Within PBEsol, FeCoRuGe (F-43m, no. 216) ((1,1) superlattice) is found to have a density of states within about 0.4 eV of the Fermi level of 0.839 states/eV per atom, a spin polarisation near the Fermi level of -49.68 %, a shear modulus (Hill average) of 81.31 GPa, a Young's modulus (Hill average) of 218.1 GPa, a highest zone-centre vibration of the computed cell of 243.5 cm⁻¹ and a largest spin moment on one atom of 2.870 μB.
PbCu2O3 (Pmmn, no. 59) was studied in r2SCAN, where its density of states within about 0.4 eV of the Fermi level equals 0.324 states/eV per atom.
D019 Ti3Sn (P6_3/mmc, no. 194) was studied in SCAN, where its density of states within about 0.4 eV of the Fermi level equals 1.124 states/eV per atom.
PdTe2 (P-3m1) was studied in HSE06+D3(BJ), where its density of states within about 0.4 eV of the Fermi level equals 0.401 states/eV per atom, its shear modulus (Hill average) equals 25.81 GPa, its Young's modulus (Hill average) equals 70.06 GPa, its elastic constant C11 equals 144.2 GPa, its elastic constant C12 equals 66.43 GPa and its elastic constant C13 equals 59.10 GPa.
Nb2Mo5W5 (P2/m, no. 10) ((1,1) superlattice) was studied in r2SCAN+SOC, where its density of states within about 0.4 eV of the Fermi level equals 0.444 states/eV per atom.
MnFeIr4Co2 (Pmmm) (1 + 1 superlattice) was studied in LDA, where its density of states within about 0.4 eV of the Fermi level equals 1.274 states/eV per atom, its spin polarisation near the Fermi level equals 16.66 %, its largest spin moment on one atom equals 1.947 μB and its orbital moment of the most magnetic element equals 0.046 μB.
Zr6SnPb (P-3m1, no. 164) ((2,2) superlattice) was studied in PBEsol, where its density of states within about 0.4 eV of the Fermi level equals 0.965 states/eV per atom.
Within HISS, Ti2AgAu (Pmm2, no. 25) ((3,3) superlattice) is found to have a density of states within about 0.4 eV of the Fermi level of 0.423 states/eV per atom, a spin polarisation near the Fermi level of -8.45 % and a largest spin moment on one atom of 1.530 μB.